When AgCuCo (I4mm) (3 GPa) is calculated with PBEsol, the total magnetic moment per atom is 0.5 μB/atom.